Computed values

Within r2SCAN+rVV10, the Pt(001)–A-type sesquioxide-structured La2O3(0001) interface is found to have an interfacial distance of 1.97 Å. Within r2SCAN+rVV10 with HSE06 band edges, the In(101)–ZrO2(001) (baddeleyite type) interface is found to have a Schottky barrier to the conduction band of 0.96 eV. cubic CdS(111)A deposited on tetragonal CdAs2(100) was studied in r2SCAN+rVV10, where its separation work equals 0.70 J/m², its d_min (film–substrate) equals 2.29 Å and its interface dipole equals 0.44 eV. Pmc21 AlInN2(010) [wurtzite (10-10)] on Fm-3m PbTe(100) was studied in r2SCAN+rVV10, where its separation work equals 0.98 J/m², its d_min (film–substrate) equals 2.34 Å and its interface dipole equals -0.05 eV. the junction between MgS0.375Se0.625 and MgSe0.875Te0.125, strained to CdS (001) was studied in HSE06 + spin-orbit coupling, where its conduction band step from MgS0.375Se0.625 to MgSe0.875Te0.125 equals -0.032 eV, its valence band step from MgSe0.875Te0.125 to MgS0.375Se0.625 equals -0.650 eV, its theoretical band gap of MgS0.375Se0.625 equals 3.710 eV and its theoretical band gap of MgSe0.875Te0.125 equals 3.028 eV. Within r2SCAN+rVV10, the Fe(110)–α-MoB-structured MoB(110) interface is found to have an ideal work of separation (W_sep) of 4.10 J/m², a Wad (capped at 2γ_metal) of 4.10 J/m², a wetting angle of 64 deg and an interfacial distance of 1.44 Å. 1L-GaGeTe/1L-PtSeS was studied in r2SCAN+rVV10 with HSE06 band edges, where its conduction band step from PtSeS to GaGeTe equals 0.732 eV. Within r2SCAN+rVV10, Al3Sc(111) on CoSi(001) (FeSi structure) (remark: this method failed its lab check) is found to have an ideal work of separation (W_sep) of 3.03 J/m², a Wad (capped at 2γ_metal) of 3.00 J/m² and a wetting angle of 0 deg. Within r2SCAN with HSE06 band edges, crystalline ZrAlN2 on amorphous ZrO2 with 4.5 O/nm² between them (remark: a learned potential made the glass; doubtful) is found to have a Schottky barrier to the valence band of 4.277 eV. the 4H-SiC(000-1)–PtSb interface was studied in r2SCAN with HSE06 band edges (remark: this method failed its lab check), where its Schottky barrier to the conduction band equals 1.21 eV and its Schottky barrier to the valence band equals 1.93 eV. the ZnO(000-1)–Fe2B interface was studied in r2SCAN with HSE06 band edges (remark: this method failed its lab check), where its Schottky barrier to the conduction band equals -0.16 eV and its Schottky barrier to the valence band equals 2.66 eV. Within r2SCAN+rVV10, Pnma Ni2Si(100) on C2/m Lu2Si2O7(110) is found to have a d_min (film–substrate) of 1.93 Å and an interface dipole of 0.72 eV. Ti0.8Er0.2O1.63N0.18 deposited on 1L MoS2 was studied in dielectric-dependent PBE0 (remark: a learned potential made the glass; this method failed its lab check; 4f levels left out), where its theoretical electronic band gap of the insulating layer equals 4.065 eV. InAs/Al0.1875Ga0.8125P0.0625Sb0.9375 on InAs(110) was studied in HSE06 + spin-orbit coupling, where its conduction band step from InAs to Al0.1875Ga0.8125P0.0625Sb0.9375 equals 1.007 eV, its valence band step from Al0.1875Ga0.8125P0.0625Sb0.9375 to InAs equals -0.508 eV, its theoretical band gap of InAs equals 0.300 eV and its theoretical band gap of Al0.1875Ga0.8125P0.0625Sb0.9375 equals 0.799 eV. Within r2SCAN+rVV10, Pm-3n Nb3Sn(100) on P21 HfZrO4(001) [ferroelectric hafnia (100)] (remark: this method failed a lab check: work of separation) is found to have a separation work of 2.45 J/m². Within r2SCAN+rVV10 with dielectric-dependent hybrid r2SCAN band edges, cubic CdSe(100) covered by cubic InAs(100), lattice match 3 is found to have a valence band step from CdSe to InAs of 0.74 eV. Within r2SCAN with HSE06 band edges, InNb on amorphous HfO2 (remark: a learned potential made the glass; doubtful) is found to have a Schottky barrier to the valence band of 3.991 eV. tetragonal CaO2(001) deposited on cubic CdS(110) was studied in r2SCAN+rVV10, where its separation work equals 0.38 J/m², its d_min (film–substrate) equals 2.42 Å and its interface dipole equals -0.49 eV. the AlGaN2(0001)–LaTe interface was studied in r2SCAN with HSE06 band edges (remark: this method failed its lab check), where its Schottky barrier to the conduction band equals 0.18 eV and its Schottky barrier to the valence band equals 4.00 eV. Within r2SCAN+rVV10 with HSE06 band edges, the NaTl-type LiGa(111)/cubic SiGe(110) contact (remark: this method failed a lab check: a barrier's change between two metals on one substrate) is found to have a Schottky barrier to the conduction band of 0.76 eV and a Schottky barrier to the valence band of 0.24 eV. the monoclinic NbAs2(20-1)/orthorhombic InSbS3(001) contact was studied in r2SCAN+rVV10 with HSE06 band edges (remark: this method failed a lab check: a barrier's change between two metals on one substrate), where its Schottky barrier to the conduction band equals 0.45 eV and its Schottky barrier to the valence band equals 1.70 eV. Within r2SCAN+rVV10, the TiAl(101)–Ta-terminated TaN(0001) (ε-TaN type) interface is found to have an interfacial distance of 2.22 Å. Within r2SCAN+rVV10, orthorhombic FeP2(010) deposited on rhombohedral GeSb2Te4(0001) is found to have a separation work of 0.32 J/m², a d_min (film–substrate) of 2.69 Å and an interface dipole of 0.84 eV. 1L antimonene/Pt(110) was studied in r2SCAN+rVV10 with HSE06 band edges (remark: the sheet didn't stay whole; this method failed a lab check: a barrier's change between two contacts, against spectra), where its Schottky barrier to the conduction band equals 0.823 eV and its Schottky barrier to the valence band equals 0.646 eV.